According to HISS, Pt₃NiTi₄Ge₄ (No. 215) has a mean electron effective mass of 0.95 m_e.

According to EV93, ordered MgAl₀.₅Ga₁.₅O₄ (No. 8) has a mean electron effective mass of 0.31 m_e.